When the (30-32)[1-210] symmetric tilt grain boundary in hcp Hf is calculated with r2SCAN (remark: not checked against measurements), the work of separation of the perfect crystal along the grain boundary planes is 4.00 J m-2.